First-principles data

LAK run on InBN2 (P3m1) finished: effective mass of electrons = 0.22 mₑ